r2SCAN+rVV10 run on ZnAlBiTe [R3m] finished: theoretical density = 5.93 g/cm3, atomisation energy per atom = 2.85 eV per atom
HSE06 run on Hf3SiO8 [I-42m] finished: formation energy = -3.41 eV per atom
r2SCAN run on (20-21) LaSm₃ surface [P6₃/mmc, hexagonal] finished: work function = 2.94 eV
r2SCAN+rVV10 run on Cu₂InAlSeS₃ [P1, triclinic] finished: bulk modulus B0 = 80 GPa
r2SCAN run on (101) Ti₄InN surface [C2/m, monoclinic] finished: γ_surf = 1.81 J/m^2
r2SCAN run on Hf₃TiN [C2/m, monoclinic], dilute Cr impurity finished: solution energy of Cr = 0.98 eV, ΔH_sol(Cr) at saturation = 0.98 eV, Cr-induced volume change per dopant atom = -6.2 Å^3
r2SCAN run on PdRhO₂ delafossite finished: bulk modulus B0 = 198 GPa
the study of a defect (r2SCAN+rVV10, along one configuration coordinate) run on ordered CdSe₀.₇₅S₀.₂₅ [Pmn2₁, orthorhombic], Sb_Se defect finished: full width at half height of the defect luminescence band at room temperature = 0.32 eV, Huang–Rhys parameter S of the defect center = 18.2
r2SCAN run on (021) Y₅Ni₂Te₂ surface [Cmcm, orthorhombic], no spin finished: γ_surf = 0.82 J/m^2
r2SCAN run on Fe₃Co₄Ge [P4/mmm, tetragonal] finished: formation energy = -0.21 eV per atom
r2SCAN+rVV10 run on ramsdellite-type titanium(IV) oxide finished: theoretical density = 3.98 g/cm3, energy relative to competing phases = 63 meV per atom, atomisation energy per atom = 6.86 eV per atom; vs experimental value: density 3.87 g/cm³ (TiO2-R (ramsdellite)); TiO2 (phase not stated): cohesive energy 1913 kJ/mol (enthalpy of atomisation at 298.15 K)
HSE06 run on MnZr₈Ge₇O₃₂ [C2, monoclinic] finished: formation energy = -2.63 eV per atom